{"formula": "zinc blende SiGe", "sg": "F-43m, cubic", "case": "point defect Hg_Si, an ordered alloy, charge 0, spin 1, about C3v symmetry, nucleus: Si with 4 Ge at 2.40 Å, 5.97 Å from the atom with the most spin, mean of 6 alike", "xc": "r2SCAN on HSE06 geometries", "remark": "the ground state is unsure; the isotropic part lacks core polarization", "²⁹Si isotropic hyperfine coupling constant [MHz]": -4.32, "axial component b of the ²⁹Si hyperfine tensor (A∥ = a + 2b) [MHz]": -1.26}
{"formula": "Ge(100)(2×1) with 0.5 ML OH and 0.5 ML H paired on each dimer, with OH confined to one side of the row", "case": "Cl atom (bonded to Ge of the surface) of reacted BCl3 (split into BCl2HO (with OH from the slab, with no bond to the surface) and Cl (on Ge)), coverage 0.78 per nm²", "xc": "r2SCAN ΔSCF on r2SCAN+rVV10 geometries", "remark": "its lab check passed, but had no case like this; other products may be lower", "Cl 2p3/2 BE (vs. E_vac of the adsorbate-free surface, one-point calibration to experiment) [eV]": 203.28}
{"formula": "beta-gallium(III) oxide", "sg": "C2/m, monoclinic", "case": "point defect K_Ga, on the Ga site with 6 O neighbours at a mean 2.00 Å, net spin 1 μB at charge -1 and 0 μB at charge -2", "xc": "HSE06 + one-dimensional multiphonon theory", "remark": "one charge is never the lowest (negative U); the carrier changes its orbital on the way; the host also self-traps holes; from an extrapolated curve; near or past the s-wave limit, so it only shows fast capture; such values missed their lab check badly, and real capture can be far faster", "hole capture cross section by direct multiphonon emission at 300 K for the defect in charge state -2 [cm²]": 6.6e-14, "hole capture cross section by direct multiphonon emission at 150 K for the defect in charge state -2 [cm²]": 9.4e-14, "hole capture cross section by direct multiphonon emission at 450 K for the defect in charge state -2 [cm²]": 6e-14, "hole capture coefficient C_p at 300 K by direct multiphonon capture, initial charge state -2 [cm³/s]": 4e-07, "E_a of the hole-capture cross-section σ_p(T) around 300 K (initial charge state q = -2) [eV]": -0.01}
{"formula": "a-InGaZnO (In:Ga:Zn = 3:2:1)", "case": "O atom (bonded to 3 In and 1 Ga; 3.96 Å from the defect) at an O vacancy (charge +2; the missing O was bonded to 3 In and 1 Zn; nearest metals In at 2.3 Å, In at 2.3 Å, Zn at 2.5 Å, In at 2.5 Å and Ga at 3.4 Å)", "xc": "r2SCAN meta-GGA", "remark": "not checked against measurements; a learned potential made the glass; includes a lasting rearrangement of the glass; without the cell's charged background, about 0.2 eV higher per unit of positive charge; with the core hole its sign may differ", "O 1s binding energy shift in the initial-state approximation, relative to the O mean in the pristine film [eV]": 0.52, "initial-state chemical shift of the O 1s XPS binding energy from the same atom's defect-free value [eV]": 0.21}
{"formula": "surface reaction SiH3CH3(ad) → SiH2CH3(ad) + H(ad) on the Si termination of C54-TiSi2(111) in the presence of 17.6 preadsorbed Ti atoms per nm²", "case": "1.36 nm² cell", "xc": "rev-vdW-DF2", "remark": "this method missed its lab check on clean surfaces' barriers; the program warned about an electronic state; it binds differently on the clean surface; the clean surface's value is doubtful", "transition-state destabilization relative to the clean surface, both energies referenced to the gas (positive = less stable) [eV]": -1.76}
{"formula": "InAlP2", "sg": "P-4m2, tetragonal", "case": "point defect Si_i", "xc": "r2SCAN with HSE06 band edges", "remark": "a lower state may be missing; the guest may have taken a host atom's site; a charge may not be stable; an unsure finite-size correction", "E(+3/+4) - E_VBM [eV]": 0.16, "E_CBM - E(+3/+4) [eV]": 2.11}
{"formula": "Cl elimination from adsorbed SiH3Cl to adsorbed SiH3 on Si-terminated PtSi(011) (lattice axes b < a < c) carrying 17.7 Pt/nm²", "case": "1.58 nm² cell", "xc": "r2SCAN+rVV10//rev-vdW-DF2", "remark": "the same calculation in rev-vdW-DF2 missed its lab check on clean surfaces' barriers; a bond is so stretched that an adsorbate may be little more than its pieces; the path may rise further; only an estimate, as no saddle converged; further bonds break past the saddle; the top lies below the separated reactants or products", "reverse activation energy relative to the separately adsorbed products [eV]": 1.31}
{"formula": "HZO", "sg": "Pc, monoclinic", "case": "F_O–F_O pair, polar orthorhombic phase, Hf and Zr in alternate (001) planes, charge -1, spin 1/2, on the O site with 1 Hf and 2 Zr at a mean 2.11 Å and the O site with 1 Hf and 2 Zr at a mean 2.11 Å, about C1 symmetry, nucleus: Zr with 6 O at 2.09 to 2.55 Å and 1 F at 2.14 Å, 3.31 Å from the atom with the most spin", "xc": "PBEsol on HSE06 geometries", "remark": "hardly checked against measurements for such a metal; this charge is never the stable one; the orbital term is left out, and may be large; the isotropic part lacks core polarization", "⁹¹Zr dipolar hyperfine term T (A∥ = a_iso + 2T) [MHz]": -8.68}
{"formula": "amorphous InGaZnO4", "case": "O atom (bonded to 1 Ga and 2 Zn; 2.97 Å from the defect) at an O vacancy (charge +2; the missing O was bonded to 4 Zn; nearest metals Zn at 2.3 Å, Zn at 2.4 Å, Zn at 2.4 Å, Zn at 3.3 Å and Zn at 3.4 Å)", "xc": "r2SCAN meta-GGA", "remark": "such values missed their lab check; a learned potential made the glass", "¹⁷O quadrupole coupling C_Q (eQV_zz/h) [MHz]": 4.67, "electric field gradient asymmetry parameter": 0.16}
{"formula": "a-InGaZnO (In:Ga:Zn = 1:4:1)", "case": "In atom (bonded to 5 O at 2.06 to 2.26 Å), defect-free, quenched sample 5", "xc": "r2SCAN meta-GGA", "remark": "such values missed their lab check, which had only other elements; a learned potential made the glass", "¹¹⁵In quadrupolar coupling constant C_Q [MHz]": 318, "electric field gradient asymmetry parameter": 0.42}
{"formula": "a-HfO2 with 6.7 OH per nm², modified by swapping OH for F at 3.3 per nm²", "case": "recoil ejection of HfF2 from the surface, kick along the outward normal to the group HfF2 as a whole with ligands that it shared with its neighbours, which has 4 Hf-O and 1 F-Hf bonds to the surface and whose Hf lies 1.91 Å below the highest atom, 1.19 nm² cell at 0 K, one trajectory after a recoil of 13.9 eV, the departing fragment being the kicked atoms with any ligands that hung on them, less any that have broken away", "xc": "r2SCAN molecular dynamics", "remark": "may be off, as the trajectory didn't conserve energy well; a learned potential made the glass", "m_sph of the departing fragment at t = 14.8 fs [μB]": 0.00, "m_sph of the departing fragment at t = 31.3 fs [μB]": 0.00, "m_sph of the departing fragment at t = 50.8 fs [μB]": 0.00, "m_sph of the departing fragment at t = 74.8 fs [μB]": 0.00, "m_sph of the departing fragment at t = 110.8 fs [μB]": 0.00, "m_sph of the departing fragment at t = 175.3 fs [μB]": 0.00}
{"formula": "amorphous In-Ga-Zn oxide (In:Ga:Zn = 3:1:1)", "case": "O atom (bonded to 2 In and 1 Zn; 3.92 Å from the defect) at an O vacancy with one H 3.9 Å away (charge -1; as H on metal; the missing O was bonded to 2 In and 1 Zn; the metals nearest to the vacant site are Ga at 1.1 Å, Zn at 1.8 Å, Zn at 2.0 Å, In at 3.3 Å and Zn at 3.4 Å)", "xc": "r2SCAN meta-GGA", "remark": "not checked against measurements; a learned potential made the glass; it may ionize in a larger cell; metals trap two of the electrons, and in HSE06 such forms are almost never as stable as charge +1; without the cell's charged background, about 0.2 eV higher per unit of positive charge; with the core hole its sign may differ", "O 1s binding energy shift in the initial-state approximation, relative to the O mean in the pristine film [eV]": -0.30, "initial-state chemical shift of the O 1s XPS binding energy from the same atom's defect-free value [eV]": 0.08}
{"formula": "SiO2/Si0.75Ge0.25(110) interface with the Si0.75Ge0.25 strained to Si", "case": "Si dangling bond (backed by three Si, a centre of the Pb family) near the interface, 0.9 Å into the Si0.75Ge0.25 from interface 1, total charge 0, reaction: Si-H → bare Si + H in a nearby bond", "xc": "RPBE + transition-state theory with a kT/h prefactor", "remark": "one path at one site in one model; the same calculation in HSE06 missed its lab check", "decadic logarithm of the forward rate constant in 1/s, corrected for zero-point energy, at 125 °C": -16.9, "decadic logarithm of the forward rate constant in 1/s, corrected for zero-point energy, at 400 °C": -4.5, "base-10 logarithm of the reverse rate constant (s⁻¹) including zero-point energy at 125 °C": 4.9, "base-10 logarithm of the reverse rate constant (s⁻¹) including zero-point energy at 400 °C": 8.4}
{"formula": "antimony(III) telluride", "sg": "R-3m, rhombohedral", "case": "tetradymite structure, in tension along [2-1-10], other stresses relaxed", "xc": "r2SCAN+rVV10", "remark": "on a k-mesh that may miss the band edges; past the first instability in r2SCAN+rVV10", "calculated band-gap energy at 20% tensile elongation [eV]": 0.00, "calculated band-gap energy at 22.5% tensile elongation [eV]": 0.00, "calculated band-gap energy at 24.2% tensile elongation [eV]": 0.00, "calculated band-gap energy at 25% tensile elongation [eV]": 0.00, "calculated band-gap energy at 25.6% tensile elongation [eV]": 0.00, "calculated band-gap energy at 26.2% tensile elongation [eV]": 0.00}
{"formula": "ordered inverse spinel zinc orthostannate", "sg": "P4122, tetragonal", "case": "point defect Ce_Sn", "xc": "HSE06 hybrid DFT", "remark": "this charge state isn't settled", "shortest Ce–O bond length, q = +2 [Å]": 2.16, "displacement of Ce from the lattice site in charge state +2 [Å]": 0.26, "shortest Ce–O bond length, q = 0 [Å]": 2.13, "displacement of Ce from the lattice site in charge state 0 [Å]": 0.13}
{"formula": "the reaction Rh(cyclo[CCHCHCHCH])(cod)* → Rh(cod)* + cyclo[CCHCHCHCH]* on Rh(211)", "case": "cod: 1,5-cyclooctadiene", "xc": "harmonic transition-state theory on rev-vdW-DF2", "remark": "this method missed its lab check on barriers; an adsorbate's ring lies on the surface, and has nearly left its metal; no saddle, and the path may rise further", "log₁₀ of the forward rate constant k_f (s⁻¹) at 200 °C": 7.5, "log₁₀ of the forward rate constant k_f (s⁻¹) at 300 °C": 8.5, "log₁₀ of the forward rate constant k_f (s⁻¹) at 400 °C": 9.2}